Task: estimate the HSE06 result for a neutral gallium antisite on the calcium site (Ga_Ca) in CaCoGa4 in Pmma (24-atom cell, from the pure elements) (remark: doubtful: it includes the strain energy of another functional's geometry).
Answer: E_form 2.03 eV

Task: estimate the r²SCAN result for Ag2GeS3 in P21/c.
Answer: mean Ge–neighbor distance (4 nearest neighbors) 2.233 Å

Task: estimate the HSE06 result for the (010) Sc2Zr2O7 surface in C2/m (13.3 Å film).
Answer: mean distance to the closest neighbouring atom 1.978 Å, distance between the top and bottom atomic planes of the slab 12.49 Å and minimum interatomic distance 1.922 Å

Q: What does DSH give for a neutral F vacancy in NaBiF6 in R-3 (32-atom cell) (remark: doubtful)?
A: The calculated largest energy gap near the Fermi level is 5.080 eV.

Q: What does GGA-PBEsol give for the (11-20) MgPbSSe surface in P-6m2 (3.9 Å film)?
A: The valence band maximum below the vacuum level is 5.42 eV.

Task: estimate the r²SCAN result for a neutral missing phosphorus atom (V_P) (site 6 of 6) in ordered In0.5Al1.5BP3 in P3m1 (36-atom cell, from the pure elements).
Answer: E_form 0.68 eV

Q: What does r2SCAN-L give for a neutral missing titanium atom (V_Ti) (site 1 of 2) in Ti6GaSi in P-6m2 (24-atom cell)?
A: The DOS within ~0.4 eV of EF is 1.077 states/eV per atom.

Task: estimate the GGA-PBEsol result for a neutral Se-on-S antisite (site 3 of 9) in a sheet of HfSn4S9Se (30-atom cell).
Answer: electron affinity (EA) 5.61 eV